First-principles data

r²SCAN predicts that Ti–Ta metallic glass (53 at.% Ti and 47 at.% Ta) (remark: a learned potential made the glass) has a density of 10.288 g/cm³, a mean coordination of 12.494, a mean bond length of 2.940 Å and a formation energy of 0.150 eV/atom.